Calculations on benzoic acid adsorbed on amorphous Al2O3 with 7.2 OH/nm² (supercell area of 1.11 nm²) with r2SCAN+rVV10 (remark: includes a surface proton's move; one patch of a glass that a learned potential made; the slab has a lower form) yield a shortest distance from the molecule's O to the surface's Al of 1.89 Å, a shortest distance from the molecule's H to the surface's O of 1.37 Å, an elongation of the molecule's most stretched O-H bond on adsorption of 14 % and a net Bader charge of the adsorbed molecule of -0.08 e.